DFT results

## AlGeSi$_{6}$ in R3, with the lattice vectors of SnGeSi$_{6}$
OFR2 results
density of states within about 0.2 eV of the Fermi level: 0.264 states/eV per atom

## PbInNb in Cmcm
r2SCAN+SOC results
density of states within about 0.2 eV of the Fermi level: 0.333 states/eV per atom